With LAK on r2SCAN geometries, we obtain for BAs (space group F-43m) doped with Ge to 2.3×10²¹ cm⁻³ (6.25% substitution of B) (regularly spaced neutral dopants, constrained to the pristine r2SCAN cell, no SO coupling) (remark: the same calculation in HSE06 missed its lab check) a m*e,opt of 0.418 m₀ and an unscreened plasma frequency of 2.74 eV.